Calculated properties

DFT-r2SCAN gives interstitial H in amorphous In-Ga oxide (In:Ga = 1:5) (charge -1, with H bonded to Ga at 1.64 Å, Ga at 1.79 Å, and 2.40 Å from the nearest O) (remark: a learned potential made the glass; this method's wavenumbers just missed their lab check) a highest-frequency H vibrational mode (harmonic) of 1698 1/cm and a Bader charge of the hydrogen atom of -0.47 e.
r2SCAN+rVV10 gives a stack of amorphous SiO2 on monolayer MoS2 (interface 2) (remark: one small model of the interface; the same calculation in HSE06 missed its lab check) a valence band offset (VBM of monolayer MoS2 less that of amorphous SiO2) of 2.14 eV and a conduction band offset (CBM of amorphous SiO2 less that of monolayer MoS2) of 2.37 eV.
r2SCAN on r2SCAN+rVV10 geometries predicts that an O atom (bonded to H and C, and to Al of the surface) of intact adsorbed MeOH on bare, unpassivated (110) NiAl (coverage 1.08 per nm²) has a Bader atomic charge q(O) in the electronic ground state of -1.32 e, a net Bader charge of the core-ionized oxygen atom, core-hole charge included of -0.92 e and a Bader electrons gained by the adsorbate upon core-hole creation (overestimates the charge transfer) of 0.45.
r2SCAN on r2SCAN+rVV10 geometries gives a vacancy of O at the 180° domain wall on (100) in polar orthorhombic (Pca21) ZrO2 (with the tetragonal pattern reversed and the polar layers in register, charge +2, defect at (0.25, 0.75, 0.25) of the non-polar parent's cell, 3-fold O site, one defect per 51 Å² of wall, wall moving with oxygen crossing the cation plane) (remark: not checked against measurements) a DW migration barrier, defect-free, same wall area of 0.071 eV.
r2SCAN-D4//ωB97X-D3(BJ) gives the gas-phase dissociation GaHMe → GaMe + H (remark: not checked against measurements) a BDE at 0 K of 1.75 eV.
r2SCAN+rVV10 predicts that a gain peak (mostly the wag of CH2 bonded to C and S) in the infrared difference spectrum (after less before, reacting groups only, field normal to the surface, 20 cm-1 line width) of the step EtSH → SEt* + H* (EtSH dissociates at a bond to H) on Mo(110) (clean) (1.1 nm² cell) (remark: such values missed their lab check in r2SCAN+rVV10; the product may have lower forms) has a harmonic frequency of 1238 1/cm.
HSE06-D3(BJ)//r2SCAN+rVV10 predicts that the reaction Zr(CH3)2* + 2 F* → Zr vacancy + ZrF2(CH3)2(g) at a top Zr atom (originally bonded to already come out onto the surface, 6.4 Å from its site, and has 6 F) on fluorinated m-ZrO2(-111), F areal density 18.0 × 10¹⁴ cm⁻² (in a rebuilt form of the surface, 1.33 nm² cell) (remark: not checked against measurements; includes a rearrangement of the surface; the surface has many rebuilt forms, and lower ones may exist; the surface is metastable, as it has a lower form) has an E_des of the etch product of 2.14 eV.
rev-vdW-DF2 gives CH3NCH(ads) → CH3N(ads) + CH(ads) on RuAl(100) with Al termination (remark: not checked against measurements) a reaction energy E_rxn, non-interacting separate adsorbates of 0.66 eV.
PBE0-D3(BJ)//ωB97X-D3(BJ) gives the gas-phase dissociative electron attachment e⁻ + Hf(MeCp)(NMe2) → Hf(NMe2) + MeCp⁻ (remark: not checked against measurements; a ground state's spin is unsure) a minimum energy thermochemically required for the reaction at 0 K of 2.55 eV.
r2SCAN+rVV10 predicts that the reaction O-H* + RuCpEt(CO)2 → O-Ru(C5H5)(CO)2* + C2H6 (RuCpEt(CO)2 = dicarbonyl(cyclopentadienyl)(ethyl)ruthenium) at a full inhibitor layer of bis(dimethylamino)dimethylsilane (bound by SiMe2(NMe2)2 + H* → SiC4H12N* + C2H7N; 0.7 per nm²) on methylated amorphous SiO2 (a model of SiOCH), with 2.8 Si-CH3 and 1.4 OH per nm² (1.45 nm² cell) (remark: not checked against measurements; one patch of a glass that a learned potential made; the slab may have a lower form) has an adsorbed-product state energy with respect to the isolated reactants of -0.18 eV.
DD-r2SCAN predicts that Y_Al-V_Al in wurtzite AlN (in its lowest form at each charge) (remark: not checked against measurements) has a relaxation volume in charge state -1 with the Fermi level at the valence band maximum of 15.0 Å³, a relaxation volume (charge state -1, electron reservoir at the CBM) of 8.0 Å³, a formation energy shift per percent of tensile biaxial (001) strain, q = -1, at EF = EV of -595 meV/%, a dE_f/dε for uniaxial stress ∥ [100] (ε > 0 in tension, q = -1, EF = E_VBM, min. over orientations) of -219 meV/% and a max ∂E_form/∂ε for [100] uniaxial stress, tension positive, maximum taken over orientations, charge state q = -1, εF = VBM of -197 meV/%.
r2SCAN molecular dynamics gives the recoil ejection of Re from the surface of bare Re(0001) (kick along the outward normal to the Re atom, which has 9 Re-Re bonds to the surface and is outermost, 0.79 nm² cell at 0 K, one trajectory after a recoil of 11.34 eV) a Re kinetic energy perpendicular to the surface at 167.72 fs of 1.18 eV, a Re kinetic energy perpendicular to the surface at 215.72 fs of 0.79 eV and a Re kinetic energy perpendicular to the surface at 275.72 fs of 0.60 eV.
LC-ωPBE-D3(BJ)/SMD//B3LYP-D4 gives the aqueous cleavage of the Si-N bond of Si(OH)2-NH in the ring Si(OH)2NH(SiH2NH) (a cluster model of silicon nitride) by F⁻ (3 further explicit waters, etchant at 1 mol/L, associative path) (remark: this method missed its lab check; ωB97M-V's Si-N barriers are far below those from measured etch rates) an overall free-energy barrier ΔG‡ (25 °C, largest climb from the reactants or any earlier minimum) of 41.1 kJ mol⁻¹ and a log10 of the reaction rate per bond in 1/s from the Eyring equation at 25 °C with 1 M etchant of 5.6.
binary-encounter-Bethe (BEB) theory on Hartree-Fock orbitals with an ωB97M-V threshold predicts that gaseous IrF3(NH2) (name: amidotrifluoroiridium) (remark: not checked against measurements; its ionization threshold is unsure; Hartree-Fock's electronic state may differ from DFT's) has a total electron-impact ionization cross section at 12 eV of 0.0646 Å², a total electron-impact ionization cross section at 15 eV of 0.349 Å², a total electron-impact ionization cross section at 20 eV of 1.52 Å², a total electron-impact ionization cross section at 30 eV of 4.46 Å², a total electron-impact ionization cross section at 50 eV of 7.57 Å² and a total electron-impact ionization cross section at 70 eV of 8.82 Å².
RPBE gives the bcc Mo(110) / 14.2 O atoms per nm² / bcc W(110) junction (listed from the bottom up, strained by up to 0.3%, close-packed rows parallel) (remark: the same calculation in r2SCAN missed its lab check; an idealized interface) a work of separation at the weakest cut of 0.90 J m-2.
CCSD(T)//ωB97X-D3(BJ) gives the gas-phase dissociative electron attachment e⁻ + IrMe2 → IrMe⁻ + CH3 (remark: not checked against measurements) a minimum energy thermochemically required for the reaction at 0 K of 1.39 eV.